Calculations on Zr2N2O (I4/mmm) (at 1.5 GPa) with GW (G0W0@PBEsol) yield a calculated direct gap Eg,dir of 2.995 eV.
Calculations on TaMoCN (Cm) with rev-vdW-DF2 yield a DOS(EF) of 0.136 states/eV per atom.
Calculations on Ba₃HfTi₂O₉ (Amm2, no. 38) with SCAN (remark: doubtful) yield a directionally averaged hole effective mass (harmonic mean) of 1.460 mₑ.
With GFN1-xTB (tight binding), we obtain for GeSi₅ (I-4m2, no. 119) (-0.75% biaxial strain in the (001) plane) a volume per atom of 22.2 Å^3/atom.
With r2SCAN meta-GGA, we obtain for a sheet of InGe2SbS5 (remark: doubtful) an IP of 5.43 eV.
With TASK, we obtain for K₂SnCl₆ (P2₁/c, no. 14) (+1.6% biaxial strain in the (010) plane) an electron effective mass of 1.12 mₑ.
Calculations on In6P5As (C222) with DFT (PBE) yield a S-wave velocity of the polycrystalline material of 2.529 km s⁻¹ and an elastic Debye temperature θD of 279.8 K.
Calculations on BaPbSr₂Hf₄O₁₂ (I4/mmm, no. 139) (+0.5% biaxial strain in the (001) plane) with r2SCAN meta-GGA (remark: doubtful) yield a directionally averaged hole effective mass (harmonic mean) of 1.412 mₑ.
Calculations on W₂CoCu (P4/mmm, no. 123) with r2SCAN meta-GGA yield a near-Fermi-level density of states (DOS, window half-width ≈ 0.2 eV) of 0.801 states/eV per atom and an average vF of 3.752 10⁵ m/s.
Calculations on Fe2CoAl (P4/mmm) (+1.5% shear strain between [110] and [001]) with DFT (PBEsol) yield a mean nearest-neighbour (NN) spacing of 2.418 angstrom, a minimum first-shell coordination distance d_min of Fe of 2.393 angstrom and a longest Fe bond length in the first coordination shell of 2.927 angstrom.
Calculations on NaBiTi2O6 (P4/mmm) with SevenNet-l3i5 (machine-learned potential) yield a volume per atom of 11.9 Å^3/atom.
Calculations on LaY₂LuO₆ (P3m1, no. 156) (+1.5% uniaxial strain along [0001]) with SevenNet-0+D3(BJ) (machine-learned potential) yield a volume per atom of 14.0 Å^3/atom.